Crystal & Space group & System & Theory & Defect formation energy [eV] & observed \\
\hline
Sr$_2$FeCrAsO$_3$ & P4/nmm & neutral O-site vacancy, 2c position, (x, y, z) = (0.25, 0.25, 0.57), oxygen-rich environment & r²SCAN & 5.1 & - \\
La$_6$Pd$_{13}$Zn$_4$ & Im$\bar{3}$m & neutral Pd-site vacancy, under Pd-rich growth conditions, 2a site at x = 0, y = 0, z = 0 & r²SCAN & 1.7 & - \\
wurtzite-kesterite Ag$_2$ZnSiS$_4$ & - & neutral Zn-site vacancy, Zn-rich & r²SCAN & 3.6 & - \\
L12 NbRu3 & Pm-3m & neutral Ru vacancy, Ru-rich & r²SCAN & 2.4 & - \\
fcc Co & - & neutral single vacancy, Co-rich & r²SCAN & 1.8 & Co (fcc, Fm-3m): vacancy formation energy = 1.25 eV (polycrystal, 833 to 1333 K, inferred from quenched-in internal friction, attribution to single vacancies uncertain, quenching) \\
Mg$_7$Al$_{22}$O$_{40}$ & Cm & neutral Mg-site vacancy, under Mg-rich growth conditions, 2a site at x = 0.41, y = 0, z = 0.21 & r²SCAN & 8.7 & - \\
Ba$_3$Ca$_2$Si$_2$N$_6$ & C2/c & neutral Ba-site vacancy, at (0.06, 0.24, 0.99), Wyckoff 8f, μ_Ba at the Ba-rich limit & r²SCAN & 4.5 & - \\
CuZn$_2$GaTe$_4$ & I$\bar{4}$2m & neutral Zn-site vacancy, Zn-rich & r2SCAN+rVV10 & 1.7 & - \\